Simulation summary

Compound, Symmetry, Method, CBM effective mass [m0]
Sn3Ge3Cl16, "P1, No. 1", LDA, 1.52